formula & space group & system & theory & result \\
\hline
C$_4$H$_{16}$Cl$_6$N$_2$Pt & Immm & -1.6% uniaxial strain along [100] & GW (G₀W₀@r2SCAN) & computed E$_g$ (direct) 5.005 eV \\
In$_6$S$_7$ (hexaindium heptasulfide) & P2$_1$/m & -1.6% uniaxial strain along [010] & r2SCAN meta-GGA & E$_{strained}$ − E$_{unstrained}$ 1.565 meV atom⁻¹; uniaxial stress (+ tensile, − compressive) -1.289 GPa \\